First-principles data

According to optB88-vdW//r2SCAN+rVV10, an inhibitor layer of pentanenitrile (bound by BuCN → C5H8N* + ½ H2) on clean Ru(0001) (1.57 nm² supercell) (remark: r2SCAN+rVV10 missed its lab check on layers' densities and losses) has a reaction energy per added molecule from 0 to 0.6 per nm² of -1.31 eV, a reaction energy per added molecule from 0.6 to 1.3 per nm² of -1.25 eV, a reaction energy per added molecule from 1.3 to 1.9 per nm² of -1.08 eV, a reaction energy per added molecule from 1.9 to 2.5 per nm² of -0.77 eV and a reaction energy per added molecule from 2.5 to 3.2 per nm² of 0.57 eV.
At the BEEF-vdW on rev-vdW-DF2 geometries level, an ordered monolayer of the alcohol C12H26O (R-OH → RO* + H*, R = dodecyl, H* on a surface anion) on bare (001) surface of the monoclinic polymorph of WO3 (remark: not checked against measurements; a small difference, which magnifies errors; at one density or more, protons moved, so the layer isn't quite the equation's product) shows an energy change per molecule added on taking the packing density from 1.84 to 3.69 per nm² (negative if energy is released) of -1.7 eV.
According to RPBE//r2SCAN+rVV10, an inhibitor layer of 1-octanethiol (bound by OctSH → C8H17S* + ½ H2) on TiN(100) (clean surface) (1.78 nm² supercell) (remark: r2SCAN+rVV10 missed its lab check on layers' densities and losses) has a reaction energy per added molecule from 3.9 to 4.5 per nm² of 1.07 eV and a reaction energy per added molecule from 4.5 to 5 per nm² of 0.16 eV.
At the RPBE//r2SCAN+rVV10 level, an inhibitor layer of FC6H4NH2 (bound by FC6H4NH2 → C6H5NF* + ½ H2) on clean Mo(110) (1.54 nm² supercell) (remark: r2SCAN+rVV10 missed its lab check on layers' densities and losses) shows a reaction energy per added molecule from 0 to 0.7 per nm² of -0.95 eV, a reaction energy per added molecule from 0.7 to 1.3 per nm² of -0.71 eV and a reaction energy per added molecule from 1.3 to 2 per nm² of -0.56 eV.